Computed values

When gaseous RhH(SH)Cl(PF3) is calculated with ωB97X-D3(BJ), the dipole moment is 2.84 D.

When a recoiling Al atom in AlAs in F-43m (bonded to 4 As, 144-atom cell at 0 K, kicked about 3° off [111], 3° from pointing at a bonded neighbour, on a line that passes 0.1 Å from the As atom 2.5 Å ahead, one trajectory after a recoil of 24.8 eV) is calculated with r2SCAN molecular dynamics, the ΔE_pot at 3.4 fs (relative to the pristine crystal) is 1.62 eV, the ΔE_pot at 5.17 fs (relative to the pristine crystal) is 4.70 eV, the ΔE_pot at 7.12 fs (relative to the pristine crystal) is 10.60 eV, the ΔE_pot at 11.09 fs (relative to the pristine crystal) is 18.88 eV, the ΔE_pot at 15.98 fs (relative to the pristine crystal) is 5.39 eV and the ΔE_pot at 24.24 fs (relative to the pristine crystal) is 2.01 eV.

When Si2H6* dissociating into SiH3SiH2* and H* on Ru/Si-terminated RuSi (CsCl type) (110) precovered with 6.2 CO per square nanometre (slab cell with a surface area of 0.97 nm²) is calculated with rev-vdW-DF2 (remark: this method missed its lab check on clean surfaces' barriers; the saddle has no imaginary mode on a rigid slab; any barrier to entering the layer is left out), the transition-state energy relative to the gas-phase reactant is -0.52 eV.

When the reaction Ni(iPr-dad)2(g) + SiH4(g) → NiSi(s) + 2 iPr-dad(g) + 2 H2(g) (iPr-dad: 1,4-diisopropyl-1,4-diazabutadiene) is calculated with ωB97M(2) with measured sublimation enthalpies and rev-vdW-DF2's formation energy of the solid (remark: the same calculation in ωB97M-V missed its lab check), the ΔH_298K for the reaction is -0.65 eV.

When adsorbed SiH2Cl on Si-terminated TaSi2(10-12) carrying 7.9 pre-adsorbed Br per nm² (slab cell with a surface area of 1.53 nm²) is calculated with rev-vdW-DF2 (remark: this method missed its lab check on clean surfaces; the surface itself rearranges; the layer rearranges into a higher form than its reference, and a lower one may exist; an adsorbed state may be short-lived; the layer has a lower arrangement that the search missed; may include a further rebuilding of the surface), the E_f [SiH4(g)/HCl(g)/H2(g) reference] is -0.58 eV and the ΔE_ads relative to the clean surface (positive = weaker adsorption) is 1.19 eV.

When Li-Ti co-doped wurtzite AlN with 8.33% Li and 16.7% Ti on the cation sites (fully relaxed, one Al36Ti8Li4N48 SQS, uniform switching through the layered hexagonal (P6_3/mmc) structure) is calculated with LDA (remark: not checked against measurements), the energy barrier to polarisation reversal, ΔEb is 57.2 meV per formula unit, the energy of the polarization-reversed state with respect to the starting state, for a fixed dopant arrangement is -2.1 meV per formula unit and the ferroelectric polarization Ps along c, half of the total reversal 2P_s is 128.5 μC/cm2.

We ran PBEsol on rescaled r2SCAN geometries on a substrate-free layer, 0.22 nm thick, parallel to the (110) plane of Ru2Al3 in No. 139 (1 monolayer) and found that its density of states at the Fermi level is 0.670 states/(eV atom).

When Ge-H bond oxidation by aqueous HO2⁻ (SiGe cluster model Ge(SiH3)2(OH)-H) (oxidation by a one-step mechanism, 1 mol dm⁻³ etchant, 3 explicit water molecules added) is calculated with PBE0-D3(BJ)/SMD//B3LYP-D4 (remark: this method missed its lab check; the change with temperature is unreliable; ωB97M-V's barriers for Ge and SiGe are far above those from measured etch rates), the log10 of the reaction rate per bond in 1/s from the Eyring equation at 80 °C with 1 M etchant is -2.9.

When a Ru atom (in O4Ru; bonded to 4 O) of reacted RuO4 (inserted into a surface Si-Si bond) on bare Si(100) p(2×2) surface with tilted dimers (adsorbate coverage of 0.85 per nm²) is calculated with HSE06 ΔSCF on r2SCAN+rVV10 geometries (remark: not checked against measurements; other products may be lower; less sure, as electrons probably drifted into a level that the hole pulls down; about the mean of a spin-split line; less sure for a transition metal in a compound), the XPS chemical shift of Ru 3d5/2 vs. Ru bonded to 4 O in RuO4(g) is -10.06 eV.

We ran r²SCAN on a Zn atom (bonded to 3 O; to 4 O without the defect; 1.65 Å from the defect) at an O vacancy (charge 0; the missing O was bonded to 1 In and 2 Zn; nearest metals Zn at 1.7 Å, In at 1.8 Å, Zn at 2.3 Å, Zn at 3.4 Å and Zn at 3.5 Å) in amorphous In-Zn mixed oxide with a molar In-to-Zn ratio of 1:1 (remark: such values missed their lab check; a learned potential made the glass; the structure isn't a minimum in HSE06) and found that its C_Q (e²qQ/h) of ⁶⁷Zn is 20.4 MHz and its electric field gradient asymmetry parameter is 0.33.

We ran BEEF-vdW + harmonic transition-state theory on rescaled rev-vdW-DF2 geometries and vibrations on outdiffusion of atomic oxygen at the silicon/titanium-terminated Ti5Si3(0001) surface (adsorbate density 4.2 O nm⁻² (2/cell), subsurface-to-surface path of the weakest-bound atom between its lowest-energy sites, initial depth up to 2.15 Å, remaining adsorbates on the surface) (remark: not checked against measurements; the saddle leads to a state with another adatom moved) and found that its log10 of the rate coefficient in 1/s at 200 °C is -13.9, its log10 of the rate coefficient in 1/s at 300 °C is -9.2 and its log10 of the rate coefficient in 1/s at 400 °C is -5.9.

We ran optB86b-vdW on r2SCAN geometries on a substitutional Cd impurity at the C site in WC in No. 187 (element-rich limits at μi = μi(pure element) or where a vacancy formation energy reaches zero, other compounds neglected) (remark: not checked against measurements) and found that its solution energy of Cd under W-rich conditions, relative to bulk Cd is 10.45 eV and its solution energy of Cd under C-rich conditions, relative to bulk Cd is 10.94 eV.